{"compound": "MgTi2Ni3", "space_group": "P4/mmm", "method": "r2SCAN meta-GGA", "remark": "metallic, and in good metals electrons carry most of the heat", "bulk/shear modulus ratio": 2.32, "longitudinal sound velocity vL [km s⁻¹]": 5.66, "shear wave velocity [km s⁻¹]": 2.96, "mean sound velocity vm [km s⁻¹]": 3.31, "Debye temperature TD [K]": 410, "glass limit of κ_lat [W/m·K]": 1.1}
{"compound": "YMgNi", "space_group": "C2/m", "method": "r2SCAN meta-GGA", "remark": "metallic, and in good metals electrons carry most of the heat", "bulk/shear modulus ratio": 2.58, "longitudinal sound velocity vL [km s⁻¹]": 4.58, "shear wave velocity [km s⁻¹]": 2.32, "mean sound velocity vm [km s⁻¹]": 2.60, "Debye temperature TD [K]": 282, "glass limit of κ_lat [W/m·K]": 0.68}